Dion–Jacobson layered perovskite CsLa2Ti2NbO10: theory against experiment

### Band gap
| source | value | notes |
|---|---|---|
| GGA-PBE | 1.69 eV | calculated |
| lab | 3.85 eV | optical gap, Dion-Jacobson layered perovskite, powder, direct-gap Tauc plot, slightly oxygen-deficient, UV-vis reflectance Tauc plot |